Simulation summary

crystal & theory & net Bader charge on the adsorbate [e] & work function change on adsorption (one adsorbate per 1.16 nm²) [eV] & highest harmonic wavenumber of the adsorbate [cm-1] \\
\hline
Rh(100) with adsorbed CH$_{2}$C(O)CHC(CH$_{2}$)O & rev-vdW-DF2 & -0.91 & -0.59 & 3085 \\